r²SCAN predicts that the recoil ejection of F from the surface of surface obtained by adding 3.1 HF units per nm² to clean Ge(100) with p(2×2) dimer buckling (outermost F atom with 1 F-Ge bond to the surface, recoil along the outward surface normal, 1.28 nm² cell, 0 K) (remark: Bader's method divides the host's own bonds unreliably) has a mean Bader charge ⟨q_Ge⟩ of its bonding partners before the recoil of 0.62 e.